He migration by the interstitial mechanism in theta-Al2O3 [C2/m] (path: the lowest for long-range travel along one line, charge 0) was studied in DFT (r2SCAN) (remark: not checked against measurements), where its activation energy for migration equals 0.85 eV, its migration volume ΔV_m = ∂E_m/∂P equals 2.4 Å^3, its dE_m/dε for in-plane biaxial strain, (001) plane (ε > 0 in tension) equals -67 meV/% and its dE_m/dε (uniaxial stress ∥ [100], tensile ε > 0) equals -22 meV/%. diffusion of the interstitial H along the Σ5 (310)[001] symmetric tilt grain boundary in θ-CuAl2 was studied in DFT (r2SCAN) (remark: not checked against measurements), where its migration activation energy E_a,m parallel to [001] equals 0.09 eV, its migration activation energy E_a,m parallel to [1-30] equals 0.60 eV, its lowest-direction migration energy relative to bulk equals -0.01 eV and its migration barrier in the easiest direction minus the bulk's, plus the segregation energy equals 0.01 eV.